Calculated properties

compound	space group	functional	E_mix (ref. CdAs2 and MgAs2, both I4122) [meV/atom]
MgCdAs4	F222	r2SCAN-L	3.398